First-principles data

## gamma-PbCsI₃ (Pnma)
r2SCAN results
magnetization M: 0.00 μB/atom

## orthorhombic TiCaO₃ (Pnma)
HSE06 with spin-orbit coupling where it matters, at 300 K results
electron density-of-states effective mass (HSE06): 1.25 m_e

## tetragonal TaRu₂Ge(3 0 1) slab (I4/mmm)
r2SCAN+rVV10 results
surface energy σ: 1.95 J m-2

## ZrNb2C2 (Immm)
r2SCAN results
surface energy of the easiest face's energetically favored termination at the upper limit of the C chemical potential: 2.15 J m-2
WF of the most easily formed facet in its most stable termination at the carbon-rich chemical potential limit: 3.81 eV